First-principles data

formula  case  method  remark  relative enthalpy at 298 K (vs. separated reactants) [kJ mol⁻¹]
gas-phase complex formed between Al(CH3)3 and Si(OH)(NH2)3 before they react to yield Al(OSi(NH2)3)(CH3)2 and CH4  singlet; second reactant: a molecular model of a silanol on nitride; surface modeled: silicon nitride  ωB97M-V//ωB97X-D3(BJ)  not checked against measurements  -107.5
IrCl(CO)3···SiCl2 reactant complex on the gas-phase insertion pathway to Ir(SiCl3)(CO)3  singlet  PW6B95-D3(BJ)//ωB97X-D3(BJ)  not checked against measurements  -84.7
the reactant complex of the gas-phase oxidative addition PtCl2(CO) + SiH2Cl2 → PtH(SiHCl2)Cl2(CO)  singlet  PBE0-D3(BJ)//ωB97X-D3(BJ)  not checked against measurements  -85.7
the reactant complex of the gas-phase reaction WCl5 + Si(OH)(CH3)(OSiH3)2 → W(OSi(CH3)(OSiH3)2)Cl4 + HCl  doublet; second reactant: a molecular model of a silanol beside a methyl; surface modeled: a low-k organosilicate  ωB97M-V//ωB97X-D3(BJ)  not checked against measurements; strong spin-orbit coupling is left out  -88.2
intermediate of the gas-phase ligand exchange Ru(dmpd)2 + AlH3 → RuH(dmpd) + AlH2(dmpd)  singlet, with both the old and the new bonds; dmpd: 2,4-dimethylpentadienyl  PBE0-D3(BJ)//ωB97X-D3(BJ)  not checked against measurements  -105.1
product complex for the gas-phase ligand-exchange reaction MoO2Br2 + AlI3 → MoO2BrI + AlBrI2  singlet  PW6B95-D3(BJ)//ωB97X-D3(BJ)  not checked against measurements  -102.6
the reactant complex of the gas-phase reaction MoH2Cp2 + Si(OH)(OSiH3)3 → MoHCp2(OH) + SiH(OSiH3)3  singlet; second reactant: a molecular model of a lone silanol; surface modeled: silica  ωB97M-V//ωB97X-D3(BJ)  not checked against measurements  -49.8
product complex for the gas-phase ligand-exchange reaction MoCl4 + AlI3 → MoCl3I + AlClI2  triplet  ωB97M-V//ωB97X-D3(BJ)  not checked against measurements  -92.6
reactant complex (RC) of the oxidative addition CuCl(g) + N2H4(g) → Cu(NH2)2Cl(g)  singlet  PW6B95-D3(BJ)//ωB97X-D3(BJ)  not checked against measurements  -153.3
reactant complex of the gas-phase protolysis Rh(Me-amd)(CO)2 + HCOOH → Rh(HCOO)(CO)2 + HMe-amd  singlet; HMe-amd: N,N'-dimethylacetamidine, Me-amd: N,N'-dimethylacetamidinate  ωB97M-V//ωB97X-D3(BJ)  not checked against measurements  -47.4
post-reactive complex in the gas-phase reaction of Pt(CH2CHCH2)2 with N2H4 to give Pt(CH2CHCH2)(NH2NH) and CH3CHCH2  singlet  r2SCAN-D4//ωB97X-D3(BJ)  not checked against measurements  -12.5
product complex of the gas-phase reaction Si(CH3)3(NHSi(CH3)3) + HOSiH2OSiH2OH → Si(CH3)3(OSiH2OSiH2OH) + Si(CH3)3(NH2)  singlet; path: proton relay through the neighboring OH; second reactant: a molecular model of a pair of neighbouring silanols; surface modeled: silica  PBE0-D3(BJ)//ωB97X-D3(BJ)  not checked against measurements  -106.2
gas-phase WF6···Al(CH3)2Cl adduct formed prior to ligand exchange to WClF5 and Al(CH3)2F  singlet  PBE0-D3(BJ)//ωB97X-D3(BJ)  not checked against measurements  -19.0
product complex of the gas-phase ligand exchange Cu(acac)2 + AlCl3 → Cu(acac)Cl + Al(acac)Cl2  doublet; acac: acetylacetonate  PW6B95-D3(BJ)//ωB97X-D3(BJ)  not checked against measurements  -183.1
an intermediate of the gas-phase ligand exchange SiF4 + Al(CH3)2Cl → SiClF3 + Al(CH3)2F  singlet, with both the old and the new bonds  PBE0-D3(BJ)//ωB97X-D3(BJ)  not checked against measurements  10.4
product complex for the gas-phase ligand-exchange reaction GeCl4 + AlH(CH3)2 → GeHCl3 + Al(CH3)2Cl  singlet  PBE0-D3(BJ)//ωB97X-D3(BJ)  not checked against measurements  -147.7
reactant complex of the gas-phase reaction Al(CH3CH(CH3)O)(CH3)2 + B(OH)(OSiH3)2 → Al(OB(OSiH3)2)(CH3)2 + CH3CH(CH3)OH  singlet; second reactant: a molecular model of boron's hydroxyl; surface modeled: silica  r2SCAN-D4//ωB97X-D3(BJ)  not checked against measurements  -122.2
product complex for the gas-phase ligand-exchange reaction IrCl(CO)3 + BH3 → IrH(CO)3 + BH2Cl  singlet  PBE0-D3(BJ)//ωB97X-D3(BJ)  not checked against measurements  -113.8
reactant complex (RC) of the oxidative addition PtCl2(CO)(g) + CH3OH(g) → PtH(CH3O)Cl2(CO)(g)  singlet  ωB97M-V//ωB97X-D3(BJ)  not checked against measurements  -152.0
product complex for the gas-phase ligand-exchange reaction NbF5 + TiCl4 → NbClF4 + TiCl3F  singlet  PBE0-D3(BJ)//ωB97X-D3(BJ)  not checked against measurements  -33.9
post-reaction complex in the gas-phase reaction of SiCl3(CH2CH2CH3) with Si(OH)(OSiH3)3 to give SiCl2(OH)(CH2CH2CH3) and SiCl(OSiH3)3  singlet; second reactant: a molecular model of a lone silanol; surface modeled: silica  PBE0-D3(BJ)//ωB97X-D3(BJ)  not checked against measurements  -34.3
the product complex of the gas-phase silylation RhCl(CO)2 + Si2H6 → Rh(SiH3)(CO)2 + SiH3Cl  singlet  r2SCAN-D4//ωB97X-D3(BJ)  not checked against measurements  -139.3
reactant complex of the gas-phase reaction HfCp2Cl2 + B(OH)(OSiH3)2 → Hf(OB(OSiH3)2)Cp2Cl + HCl  singlet; second reactant: a molecular model of boron's hydroxyl; surface modeled: silica  r2SCAN-D4//ωB97X-D3(BJ)  not checked against measurements  -28.9
entrance-channel complex of the gas-phase SnCl2 + CH3OH → Sn(CH3O)Cl + HCl protolysis  singlet  PW6B95-D3(BJ)//ωB97X-D3(BJ)  not checked against measurements  -67.9
the product complex of the gas-phase reaction Al(CH3CH(CH3)O)(CH3)2 + Si(OCH3)(OSiH3)3 → Al(OSi(OSiH3)3)(CH3)2 + CH3CH(CH3)OCH3  singlet; second reactant: a molecular model of a methoxy group; surface modeled: silica  PBE0-D3(BJ)//ωB97X-D3(BJ)  not checked against measurements  -144.3
pre-abstraction complex for Al(CH3)2Cl + H → Al(CH2)(CH3)Cl + H2 (gas phase)  doublet  PW6B95-D3(BJ)//ωB97X-D3(BJ)  not checked against measurements  -38.1
the product complex of the gas-phase silylation RhCp(CO)2 + SiH4 → Rh(SiH3)(CO)2 + CpH  singlet  PBE0-D3(BJ)//ωB97X-D3(BJ)  not checked against measurements  13.6
reactant complex of the gas-phase ligand exchange Ir(acac)(cod) + AlH3 → IrH(cod) + AlH2(acac)  singlet; acac: acetylacetonate, cod: 1,5-cyclooctadiene  r2SCAN-D4//ωB97X-D3(BJ)  not checked against measurements  -79.8
product complex for the gas-phase ligand-exchange reaction MoCl4 + Zn(C2H5)2 → Mo(C2H5)Cl3 + Zn(C2H5)Cl  triplet  PW6B95-D3(BJ)//ωB97X-D3(BJ)  not checked against measurements  -140.8
pre-reaction complex for the gas-phase abstraction reaction IrH(CO)4 + CH3 → Ir(CO)4 + CH4  doublet  ωB97M-V//ωB97X-D3(BJ)  not checked against measurements; strong spin-orbit coupling is left out  -0.7
pre-reaction complex for the gas-phase abstraction reaction InF3 + CH3 → InF2 + CH3F  doublet  r2SCAN-D4//ωB97X-D3(BJ)  not checked against measurements  -57.2
product complex of the gas-phase reaction Hf(CH3O)3Cp + Si(OH)(CH3)(OSiH3)2 → Hf(OSi(CH3)(OSiH3)2)(CH3O)2Cp + CH3OH  singlet; second reactant: a molecular model of a silanol beside a methyl; surface modeled: a low-k organosilicate  ωB97M-V//ωB97X-D3(BJ)  not checked against measurements  -89.9